Computed values

Si-I, C(Si)–Pt(Si) center, in the q = 0 charge state
functional: r2SCAN
remark: such values missed their lab check; one k-point can split like atoms by about 0.3 eV; the frozen core may make Si's shifts 10 to 20% too large
initial-state Si 2p core-level binding energy shift relative to the pristine crystal, averaged over 2 atoms at 2.5 Å from the defect center (lower value of 2 inequivalent site types at that distance): 0.41 eV
initial-state Si 2p core-level shift (CLS, binding-energy scale) from pristine bulk for one atom in the shell 2.5 Å from the defect center, higher in value of the shell's 2 site classes: 0.44 eV
initial-state Si 2p core-level binding-energy shift relative to the perfect crystal (single atom 3.1 Å from the defect center, lower value of the 2 inequivalent sites at that distance): 0.41 eV
initial-state ΔEB(Si 2p) w.r.t. perfect crystal (avg. of 2 atoms at r = 3.1 Å from defect center, higher-valued of 2 site types at this r): 0.47 eV
ΔEB(Si 2p) relative to the perfect crystal (initial state, mean of 5 atoms 3.8 Å from the defect centre): 0.00 eV
ΔEB(Si 2p) relative to the perfect crystal (initial state, mean of 3 atoms 4.5 Å from the defect centre): -0.14 eV

hafnon (HfSiO4), N(O)–H(i) center, in the q = 0 charge state
functional: r2SCAN
remark: such values missed their lab check
Si 2p XPS binding energy shift from the pristine host (initial-state approximation, one atom 3.0 Å away from the defect center): 0.05 eV
O 1s XPS binding energy shift from the pristine host (initial-state approximation, one atom 3.1 Å away from the defect center): -0.03 eV
O 1s XPS binding energy shift from the pristine host (initial-state approximation, one atom 3.2 Å away from the defect center): -0.02 eV
O 1s XPS binding energy shift from the pristine host (initial-state approximation, one atom 3.4 Å away from the defect center): 0.02 eV

low quartz (SiO2), Al(Si)–C(O) center, in the q = +1 charge state
functional: r2SCAN
remark: such values missed their lab check
initial-state Si 2p core-level binding-energy shift relative to the perfect crystal (single atom 3.4 Å from the defect center, lower value of the 2 inequivalent sites at that distance): 0.32 eV
initial-state Si 2p core-level shift (CLS, binding-energy scale) from pristine bulk for one atom in the shell 3.4 Å from the defect center, higher in value of the shell's 2 site classes: 1.46 eV
O 1s XPS binding energy shift from the pristine host (initial-state approximation, one atom 3.4 Å away from the defect center): 1.00 eV
O 1s XPS binding energy shift from the pristine host (initial-state approximation, one atom 3.6 Å away from the defect center): 1.19 eV
O 1s XPS binding energy shift from the pristine host (initial-state approximation, one atom 3.8 Å away from the defect center): 0.98 eV
O 1s XPS binding energy shift from the pristine host (initial-state approximation, one atom 3.9 Å away from the defect center): 1.01 eV

4H-SiC, N(C)–O(i) center, 4H, q = +1, C site (4 × Si at 1.88–1.90 Å)
functional: r2SCAN
remark: such values missed their lab check; the frozen core may make Si's shifts 10 to 20% too large
Si 2p XPS binding energy shift from the pristine host (initial-state approximation, one atom 1.3 Å away from the defect center): 1.16 eV
Si 2p XPS binding energy shift from the pristine host (initial-state approximation, one atom 1.8 Å away from the defect center): 1.35 eV
ΔEB(Si 2p) relative to the perfect crystal (initial state, mean of 2 atoms 2.6 Å from the defect centre): 0.86 eV
ΔEB(Si 2p) relative to the perfect crystal (initial state, mean of 2 atoms 3.1 Å from the defect centre): 0.15 eV
Si 2p XPS binding energy shift from the pristine host (initial-state approximation, one atom 3.9 Å away from the defect center): 0.23 eV

beta-Si3N4, Sb(N), defect charge +2, at the N position coordinated by 3 silicon atoms at 1.73 Å
functional: r2SCAN
remark: such values missed their lab check; the frozen core may make Si's shifts 10 to 20% too large
ΔEB(Si 2p) relative to the perfect crystal (initial state, mean of 3 atoms 2.4 Å from the defect centre): 0.99 eV
ΔEB(Si 2p) relative to the perfect crystal (initial state, mean of 3 atoms 3.2 Å from the defect centre): 1.45 eV
ΔEB(Si 2p) relative to the perfect crystal (initial state, mean of 3 atoms 3.6 Å from the defect centre): 1.22 eV

zinc-blende SiGe in F-43m, Ir on Si's site, an ordered alloy, charge +1
functional: r2SCAN
remark: such values missed their lab check; one k-point can split like atoms by about 0.3 eV; the frozen core may make Si's shifts 10 to 20% too large
ΔEB(Si 2p) relative to the perfect crystal (initial state, mean of 11 atoms 3.9 Å from the defect centre): 0.22 eV

Si2N2O in Cmc21, Al on Si's site, charge -1
functional: r2SCAN
remark: such values missed their lab check; the frozen core may make Si's shifts 10 to 20% too large
ΔEB(Si 2p) relative to the perfect crystal (initial state, mean of 5 atoms 3.0 Å from the defect centre): -0.90 eV
initial-state Si 2p core-level binding-energy shift relative to the perfect crystal (single atom 3.1 Å from the defect center, lower value of the 2 inequivalent sites at that distance): -1.01 eV
initial-state Si 2p core-level shift (CLS, binding-energy scale) from pristine bulk for one atom in the shell 3.1 Å from the defect center, higher in value of the shell's 2 site classes: -0.88 eV